DFT results

r²SCAN ΔSCF on r²SCAN+rVV10 geometries run on bare β-Ga2O3(010), surface Ga atom (bonded to 3 O, and to Cl of the adsorbate; 0.2 Å below the adsorbate-free surface's top heavy atom; one of 2 alike) beside reacted AlCl3 (split into AlCl2 (on Ga and O) and Cl (on Ga)), coverage 0.73 per nm² (remark: its lab check passed, but had no case like this; the surface is metastable, as it has a lower form; other products may be lower) finished: ΔEB(Ga 2p3/2) relative to the substrate line = 0.14 eV, initial-state contribution to the Ga 2p3/2 core-level shift relative to the substrate peak = 0.22 eV, final-state relaxation term in BE(Ga 2p3/2) − BE(substrate Ga 2p3/2) = -0.08 eV
r²SCAN ΔSCF on r²SCAN+rVV10 geometries run on Cu(111) (clean surface), P atom (bonded to 3 F, and to Cu of the surface) of intact adsorbed PF3, coverage 1.14 × 10¹⁴ cm⁻² (remark: not checked against measurements) finished: shift in P 2p3/2 core ionisation energy (binding energy plus adsorbate-free surface work function) relative to phosphorus attached to 3 F in PF3 gas = -2.99 eV, phosphorus 2p3/2 chemical shift (initial-state part, relative to phosphorus bonded to 3 F in PF3 vapour, after adding the work function of the surface without adsorbates) = 1.03 eV, final-state (FS) term of the P 2p3/2 CLS (ref. P bound to 3 F in PF3 gas, adsorbate-free surface WF added) = -4.02 eV
rev-vdW-DF2 run on Ru_4 cluster on the clean m-WO3(001) surface, no reaction with the surface (remark: the same calculation in r2SCAN+rVV10 missed its lab check; the flat form isn't level) finished: E_upright/heaped − E_flat = 1.07 eV
r²SCAN on r²SCAN+rVV10 geometries run on W(110) (clean surface), surface W atom (bonded to H and 10 W, and to C of the adsorbate; level with the adsorbate-free surface's top heavy atom; one of 5 alike) beside the adsorbed product of the step AlMe* → Al* + Me* (earlier: AlMe3 monomer dissociates at its bond to Me, then the fragment gives Me to the face), coverage 0.88 × 10¹⁴ cm⁻² (remark: the product may have lower forms) finished: ground-state Bader charge of W = 0.11 e, net Bader charge of the core-ionized tungsten atom, core-hole charge included = -0.47 e
ωB97M-V/SMD//B3LYP-D4 run on the aqueous cleavage of the In-N bond of InF2(H2O)-NHIn(OH)2(H2O) (a cluster model of InN) by F⁻, 3 further explicit waters, etchant at 1 mol/L, a path on which the metal first binds the new group (remark: this method missed its lab check; the metal has fewer neighbors than in many solids, so may react far more easily than its film; the metal may hold too few waters; ωB97M-V's barriers on metals are below measured ones; forms with a further bridge, which can be much lower, were left out) finished: Gibbs energy of activation at 25 °C taken as the largest increase from the reactants or any preceding minimum = 76.7 kJ/mol, base-10 logarithm of the per-bond Eyring rate in s⁻¹ at 25 °C and an etchant concentration of 1 mol L⁻¹ = -0.6
r2SCAN meta-GGA run on amorphous ternary oxide containing indium and zinc in a mole ratio of 2 to 1, In atom (bonded to 6 O at 2.13 to 2.30 Å), quenched structure 5, no defects (remark: such values missed their lab check, which had only other elements; a learned potential made the glass) finished: ¹¹⁵In C_Q = -111 MHz, electric field gradient asymmetry parameter = 0.82
transition-state theory with Eckart tunneling on PW6B95-D3(BJ)//ωB97X-D3(BJ) run on gas-phase addition Mo((CH3)3CN)2Cl2 + SiH2Cl2 → Mo(SiH2ClNC(CH3)3)((CH3)3CN)Cl3 (remark: not checked against measurements; part of the path wasn't followed, so the barrier may be higher; may be far slower at low pressure) finished: log10 of the high-pressure-limit rate constant (cm³ molecule⁻¹ s⁻¹) at 100 °C = -24.6, log10 of the high-pressure-limit rate constant (cm³ molecule⁻¹ s⁻¹) at 200 °C = -22.9, log10 of the high-pressure-limit rate constant (cm³ molecule⁻¹ s⁻¹) at 300 °C = -21.8, log10 of the high-pressure-limit rate constant (cm³ molecule⁻¹ s⁻¹) at 400 °C = -20.9
PBEsol (partly with r²SCAN force constants) + T-matrix and Boltzmann transport run on cubic BAs, phosphorus interstitial defect, +1 charge state, 1 × 10²⁰ defects per cm³, excluding phonon scattering by free carriers (remark: the same calculation in r2SCAN missed its lab check on dopants that give free carriers; from a small supercell, whose images affect the defect strongly) finished: lattice thermal conductivity suppression (1 − κL/κL,0) at 300 K = 93 %, excess thermal resistivity at 300 K = 11 m K/kW
DD-PBE0 on HSE06 geometries run on monoclinic ZrO2, ruthenium substitutional on zirconium, charge +2, spin 1, about C1 symmetry, nucleus: O with 1 Ru at 1.99 Å and 2 Zr at 2.12 to 2.13 Å, 1.99 Å from the atom with the most spin (remark: the ground state is unsure) finished: isotropic part of the ¹⁷O hyperfine tensor = -4.34 MHz, ¹⁷O anisotropic HFCC A_aniso (A∥ = A_iso + 2A_aniso) = -4.16 MHz, eQV_zz/h at the ¹⁷O nucleus = -6.45 MHz, ∫(ρ↑ − ρ↓) dV over the atom's Voronoi cell = 0.041 electrons
rev-vdW-DF2 run on α-cristobalite SiO2(101) with a single-silanol density of 4.9 nm⁻², band of the antisymmetric deformation of CH3 bonded to N (12 modes per cell) at the reacting site after the step O-H* + HfCp(NMe2)3 → O-Hf(NMe2)3* + CpH, cell area 1.6 nm² (remark: not checked against measurements; the product may have lower forms) finished: infrared band strength per cell for out-of-plane polarisation = 23 km/mol
rev-vdW-DF2 run on Mo(N(CH3)2)4 on Mo(110) with 14.3 Zn atoms per nm² preadsorbed, surface cell area 1.75 nm² finished: q_ads (Bader) = 0.31 e, ΔWF on adsorption = -1.39 eV, highest unscaled harmonic adsorbate frequency ω_max = 3010 cm⁻¹
r²SCAN molecular dynamics run on reconstructed bare monoclinic HfO2(001) with O then replaced by S at 8.5 per nm², recoil ejection of HfS from the surface, single trajectory, E_recoil = 15.58 eV, HfS with its bridging ligands kicked collectively along the outward normal, 2 Hf–O + 3 Hf–S + 1 S–Hf bonds to the surface, Hf depth 1.38 Å below the top atom, cell area 1.06 nm², 0 K, leaving fragment = kicked atoms + ligands still attached − any lost finished: normal kinetic energy of the departing fragment at 127.84 fs = 4.14 eV, normal kinetic energy of the departing fragment at 154.84 fs = 2.64 eV, normal kinetic energy of the departing fragment at 196.84 fs = 1.35 eV, normal kinetic energy of the departing fragment at 238.84 fs = 1.19 eV, normal kinetic energy of the departing fragment at 289.84 fs = 1.37 eV
RPBE//rev-vdW-DF2 run on loss of one H atom from adsorbed CH3CH2CH2 to the Hf/N-terminated HfN(100) surface, leaving CH3CHCH2* and H* (remark: not checked against measurements) finished: reaction energy with each species adsorbed separately = 0.37 eV
HSE06 hybrid DFT run on wurtzite GaN in P63mc, hexagonal, defect pair of a beryllium substitutional on gallium and an indium substitutional on gallium, charge 0, spin 1/2, about C1 symmetry, nucleus: Be with 3 N at 1.68 to 1.72 Å, part of the defect, 2.67 Å from the atom with the most spin finished: smallest-magnitude principal ⁹Be hyperfine value = 0.16 MHz, ⁹Be hyperfine eigenvalue with the intermediate magnitude = 1.77 MHz, ⁹Be hyperfine eigenvalue with the largest magnitude = 1.79 MHz
r²SCAN+rVV10 run on CoSi2(111) with an Si-Co-Si surface trilayer, originally bare, with an adsorbed I density of 8.2 atoms nm⁻², reaction HI(g) → I(surface) + 1/2 H2(g), 1.10 nm² surface cell (remark: not checked against measurements) finished: average reaction energy from zero to this coverage = -1.39 eV
r2SCAN meta-GGA run on c-In2O3, defect pair of a silicon substitutional on indium and an oxygen interstitial, charge +2, C1 symmetry, local vibrational mode: the 2nd highest of 5, mainly a stretch of O-Si (remark: its lab check passed, but had no case like this) finished: harmonic vibrational frequency shift on substituting ³⁰Si for the defect's ²⁸Si = -4.8 cm⁻¹, ¹⁶O → ¹⁸O isotope shift of the harmonic frequency for an O atom 1.74 Å from the defect Si atom = -24.5 cm⁻¹
r²SCAN with HSE06 band edges run on zinc-blende ZnSe in F-43m, C on Zn's site, in the growth that favours it most, with chemical potentials relative to the elements of 0 eV for C and -1.7 eV for Zn (remark: not checked against measurements) finished: defect formation energy ΔHD,q (q = -1, EF = EV) = 6.27 eV, defect formation energy ΔHD,q (q = -2, EF = EV) = 8.51 eV
r²SCAN+rVV10//rev-vdW-DF2 run on Ti(N(CH3)2)2Cl2 adsorbed on Si-terminated C54-TiSi2(111) precovered with 13.9 H per nm², 1.36 nm² cell (remark: the same calculation in rev-vdW-DF2 missed its lab check on clean surfaces; the surface itself rearranges; may include a further rebuilding of the surface; it binds differently on the clean surface) finished: adsorption energy penalty vs. the clean surface (positive = weaker binding) = 1.16 eV
rev-vdW-DF2 run on the reaction Ni(EtCp)* + H* → Ni* + EtCpH* on Ni/Si-terminated NiSi(010) (axes b < a < c), EtCpH: 1-ethylcyclopentadiene (remark: this method missed its lab check; the surface itself rearranges; only an estimate, as no saddle converged) finished: activation barrier with respect to the separately adsorbed reactants = 2.10 eV
ωB97M-V/SMD//B3LYP-D4 run on aqueous oxidation of the Ge-Ge bond of Ge(OGeH3)3-GeH3 (a cluster model of germanium under its native oxide) by HO2⁻, alternative path (not the lowest found) via multi-step oxidation, 3 extra explicit waters, 1 M etchant (remark: this method missed its lab check; rough, as a constrained structure stands in for a saddle; ωB97M-V's barriers for Ge and SiGe are far above those from measured etch rates) finished: Gibbs energy of activation at 25 °C taken as the largest increase from the reactants or any preceding minimum = 82.8 kJ/mol
HSE06 on r²SCAN geometries run on amorphous mixed oxide of indium, gallium and zinc in the atomic proportions 1:3:2, Zn atom (neighbours O at 1.94, 1.95 and 2.05 Å; H at 1.76 Å; nearest metal Zn at 2.62 Å; 1.76 Å from the defect) at an O vacancy holding two H (charge +2; as one H on metal and a hydroxyl; the missing O was bonded to 1 Ga and 3 Zn; nearest metals Zn at 1.8 Å, Zn at 1.9 Å, Ga at 2.2 Å, Zn at 2.9 Å and Ga at 3.3 Å) (remark: such values missed their lab check; a learned potential made the glass; the sign means little, as η is near 1) finished: C_Q(⁶⁷Zn) = -17.1 MHz, electric field gradient asymmetry parameter = 0.88
HSE06 on r²SCAN geometries run on amorphous mixed oxide of indium, gallium and zinc in the atomic proportions 1:2:1, Ga atom (bonded to 4 O; to 5 O without the defect; 3.52 Å from the defect) at interstitial H (charge -1; as a hydroxyl; nearest metals In at 2.7 Å, In at 2.9 Å, Ga at 3.1 Å, Ga at 3.2 Å and In at 3.2 Å) (remark: such values missed their lab check; a learned potential made the glass; metals trap two of the electrons, and in HSE06 such forms are almost never as stable as charge +1; includes a lasting rearrangement of the glass) finished: quadrupole interaction constant C_Q of the ⁷¹Ga nucleus = 11.2 MHz
TASK run on interstitial H near the interface of SiO2 on 4H-SiC(1-100), 1.8 Å into the amorphous SiO2 from interface 2, bonded to 1 O at charge +1, bonded to 1 O at charge -1 (remark: one site in one model; involves a charge that breaks a bond of the interface's own; the H stays a proton, with its electrons on the stack's own atoms; the same calculation in HSE06 missed its lab check) finished: spacing of the (q/q−1) and (q+1/q) charge transition levels, U_eff = ε(q/q−1) − ε(q+1/q), at q = 0 = 0.89 eV
r²SCAN-D4/SMD//B3LYP-D4 run on aqueous-phase scission of the yttrium–oxygen bond in YF2(H2O)-OY(OH)2(H2O) (a molecular model for Y2O3) by HF, 3 additional explicit H₂O, etchant at 1 mol L⁻¹, path starting with binding of the new group at the metal center (remark: this method missed its lab check; the change with temperature is unreliable; the metal has fewer neighbors than in many solids, so may react far more easily than its film; the metal may hold too few waters; ωB97M-V's barriers on metals are below measured ones; forms with a further bridge, which can be much lower, were left out) finished: base-10 logarithm of the per-bond Eyring rate in s⁻¹ at 80 °C and an etchant concentration of 1 mol L⁻¹ = 8.3